Q: What does r2SCAN+rVV10//rev-vdW-DF2 give for the reaction MoO2I2* → MoO2I* + I* on Mo(110) precovered with 10.7 H per nm² (1.12 nm² cell) (remark: the same calculation in rev-vdW-DF2 missed its lab check on clean surfaces' barriers)?
A: The E_TS − E(gas-phase reactant) is -4.97 eV and the transition-state energy relative to that on the clean surface, both referenced to the gas phase is 1.64 eV.

Task: estimate the r2SCAN+rVV10//rev-vdW-DF2 result for the reaction CH3OH* → CH3O* + H* on Ru(10-15) precovered with 1.2 DMBD per nm² (1.69 nm² cell, dmbd: 2,3-dimethylbutadiene) (remark: the same calculation in rev-vdW-DF2 missed its lab check on clean surfaces' barriers; any barrier to entering the layer is left out).
Answer: E_TS − E(gas-phase reactant) -0.62 eV